Crystal  System  Theory  Remark  Cohesive energy per atom of the adsorbed cluster, including its bonding to the surface, vs. free atoms (positive = bound) [eV]
Nb ad-cluster of 3 atoms on Cu(100)  putative global minimum, unreacted with the surface  GGA-PBEsol  the same calculation in r2SCAN+rVV10 missed its lab check; the program warned about an electronic state  6.01
6-atom niobium cluster supported on monolayer HfS2 in the 1T phase  putative global minimum, unreacted with the surface  GGA-PBEsol  the same calculation in r2SCAN+rVV10 missed its lab check; rests on an intact structure that is metastable against reacting with the surface; the program warned about an electronic state  6.11
a 2-atom Sb cluster on bare Si(100), with buckled dimers (p(2×2))  lowest form found, unreacted with the surface  HSE06+D3(BJ)//r2SCAN+rVV10  the same calculation in r2SCAN+rVV10 missed its lab check  3.83
Cu_6 on bare Ge(100)-p(2×2) featuring buckled surface dimers, no passivation  putative global minimum, unreacted with the surface  HSE06+D3(BJ)//r2SCAN+rVV10  the same calculation in r2SCAN+rVV10 missed its lab check; an atom lies within the surface; rests on an intact structure that is metastable against reacting with the surface  2.95